DFT results

- splitting of chemisorbed PH$_3$ into adsorbed PH$_2$ and a hydrogen adatom on Al-terminated θ-CuAl$_2$(001): RPBE//rev-vdW-DF2 reaction barrier measured from the adsorbed reactant 0.61 eV, E$_a$,app (from the gas-phase reactant) 0.44 eV
- reaction TiN* → Ti* + N* on N/Ti-terminated TiN(100): optB88-vdW//rev-vdW-DF2 (remark: the same calculation in rev-vdW-DF2 missed its lab check) reaction barrier measured from the adsorbed reactant 3.16 eV
- the reaction AlH2(N(CH3)3)* → AlH(N(CH3)3)* + H* on Al-terminated RuAl(100): optB88-vdW//rev-vdW-DF2 (remark: the same calculation in rev-vdW-DF2 missed its lab check) reaction barrier measured from the adsorbed reactant 0.93 eV
- the reaction CHCHCCHCH* → CHCHCCHC* + H* on Si-terminated C49-TiSi2(021) (axes a < c < b): RPBE//rev-vdW-DF2 reaction barrier measured from the adsorbed reactant 0.81 eV
- surface reaction SiF$_4$_ads → SiF$_3$_ads + F_ads on CoSi(100), Co/Si termination: rev-vdW-DF2 (remark: this method missed its lab check; DFT didn't follow the whole path) reaction barrier measured from the adsorbed reactant 0.86 eV, E$_a$,app (from the gas-phase reactant) 0.62 eV
- the reaction Ta(HN(CH3)2)(N(CH3)2)N* → Ta(N(CH3)2)N* + HN(CH3)2* on N-terminated ε-TaN(10-11): r2SCAN+rVV10//rev-vdW-DF2 (remark: the same calculation in rev-vdW-DF2 missed its lab check) reaction barrier measured from the adsorbed reactant 1.33 eV
- splitting of MoO$_2$(C$_2$H$_4$)I* into co-products MoO$_2$I* and C$_2$H$_4$* on the (110) face of molybdenum: RPBE//rev-vdW-DF2 reaction barrier measured from the adsorbed reactant 0.59 eV
- the reaction CH3NC(CH3)NC* → CH2NC(CH3)NC* + H* on Ru(0001): optB88-vdW//rev-vdW-DF2 (remark: the same calculation in rev-vdW-DF2 missed its lab check) reaction barrier measured from the adsorbed reactant 0.50 eV
- dissociation of adsorbed AlBr$_3$ into adsorbed AlBr$_2$ and an adsorbed Br atom on Al-terminated γ-TiAl(110): optB88-vdW//rev-vdW-DF2 (remark: the same calculation in rev-vdW-DF2 missed its lab check) reaction barrier measured from the adsorbed reactant 0.08 eV, E$_a$,app (from the gas-phase reactant) -2.02 eV
- splitting of chemisorbed W(CH) into a tungsten adatom and adsorbed CH on W(110): optB88-vdW//rev-vdW-DF2 (remark: the same calculation in rev-vdW-DF2 missed its lab check) reaction barrier measured from the adsorbed reactant 0.09 eV
- the reaction AlCpI* → Al(Cp)* + I* on Al/Rh-terminated RhAl(110): r2SCAN+rVV10//rev-vdW-DF2 (remark: the same calculation in rev-vdW-DF2 missed its lab check; the barrier may be far too high, as the path may not begin at the reactant's lowest pose) reaction barrier measured from the adsorbed reactant 0.64 eV
- dissociation of adsorbed TiCl into adsorbed Ti and Cl on Al-terminated Al$_3$Ti(110): r2SCAN+rVV10//rev-vdW-DF2 (remark: the same calculation in rev-vdW-DF2 missed its lab check) reaction barrier measured from the adsorbed reactant 1.12 eV
- Al(Me-amd)(CH$_3$)$_2$* → Al(Me-amd)(CH$_3$)* + CH$_3$* on the Al/Co-terminated CoAl(110) surface, Me-amd: N,N'-dimethylacetamidinate: RPBE//rev-vdW-DF2 (remark: a bond is so stretched that an adsorbate may be little more than its pieces) reaction barrier measured from the adsorbed reactant 0.23 eV
- reaction SiI* → I* + Si* on Si-terminated MnP-type RhSi(011) (axes b < a < c): optB88-vdW//rev-vdW-DF2 (remark: the same calculation in rev-vdW-DF2 missed its lab check) reaction barrier measured from the adsorbed reactant 0.15 eV
- elementary step cyclo[CH$_2$CH$_2$CH$_2$CH$_2$CH$_2$CH$_2$]* → cyclo[CH$_2$CH$_2$CH$_2$CH$_2$CH$_2$CH]* + H* on the Ir(111) surface: RPBE//rev-vdW-DF2 (remark: the reactant is unbound in this method, so this means little) reaction barrier measured from the adsorbed reactant 0.82 eV
- surface reaction SiI$_3$N(C(CH$_3$)(NCH$_3$))(CH$_3$)(ads) → SiI$_2$N(C(CH$_3$)(NCH$_3$))(CH$_3$)(ads) + I(ads) on IrSi(011) with Si termination (lattice parameters b < a < c): optB88-vdW//rev-vdW-DF2 (remark: the same calculation in rev-vdW-DF2 missed its lab check; a lower, chelated state may have been missed) reaction barrier measured from the adsorbed reactant 0.06 eV
- CH$_3$CH(CH$_2$)OH* → CH$_3$C(CH$_2$)OH* + H* on Ni(111): r2SCAN+rVV10//rev-vdW-DF2 (remark: the same calculation in rev-vdW-DF2 missed its lab check) reaction barrier measured from the adsorbed reactant 0.29 eV
- CH$_2$C(C)O* → CHC(C)O* + H* on Rh(211): RPBE//rev-vdW-DF2 reaction barrier measured from the adsorbed reactant 0.66 eV
- the reaction SiCl2F2* → SiClF2* + Cl* on Si-terminated NiSi2(111): rev-vdW-DF2 (remark: this method missed its lab check) reaction barrier measured from the adsorbed reactant 0.62 eV, E$_a$,app (from the gas-phase reactant) 0.30 eV
- splitting of surface-bound CH$_3$F into surface-bound CH$_3$ and one fluorine adatom on the (001) face of beta-Mo$_2$N terminated by molybdenum and nitrogen: r2SCAN+rVV10//rev-vdW-DF2 (remark: the same calculation in rev-vdW-DF2 missed its lab check) reaction barrier measured from the adsorbed reactant 0.70 eV, E$_a$,app (from the gas-phase reactant) 0.09 eV
- surface reaction CH$_3$NH$_2$_ads → CH$_3$NH_ads + H_ads on NiSi(111), Ni/Si termination: r2SCAN+rVV10//rev-vdW-DF2 (remark: the same calculation in rev-vdW-DF2 missed its lab check) reaction barrier measured from the adsorbed reactant 0.87 eV, E$_a$,app (from the gas-phase reactant) -0.83 eV
- SiClF(a) → SiCl(a) + F(a) on the Si-terminated (112) face of the tetragonal polymorph of MoSi$_2$: optB88-vdW//rev-vdW-DF2 (remark: the same calculation in rev-vdW-DF2 missed its lab check; the saddle has no imaginary mode on a rigid slab; the surface itself rearranges) reaction barrier measured from the adsorbed reactant 0.76 eV
- loss of one F atom from adsorbed SiHF$_3$ to the surface, forming SiHF$_2$* and F*, on Si-terminated CoSi$_2$(111): r2SCAN+rVV10//rev-vdW-DF2 (remark: the same calculation in rev-vdW-DF2 missed its lab check) reaction barrier measured from the adsorbed reactant 0.96 eV, E$_a$,app (from the gas-phase reactant) 0.73 eV
- the reaction SiFN(CH3)2* → SiN(CH3)2* + F* on Si-terminated Mo3Si(110): rev-vdW-DF2 (remark: this method missed its lab check) reaction barrier measured from the adsorbed reactant 0.76 eV
- surface dissociation AlH$_3$(N(CH$_3$)$_3$)* → AlH$_3$* + N(CH$_3$)$_3$* on IrAl(110) with Al/Ir termination: rev-vdW-DF2 (remark: this method missed its lab check; it probably has a faster way to split) reaction barrier measured from the adsorbed reactant 0.89 eV, E$_a$,app (from the gas-phase reactant) -2.77 eV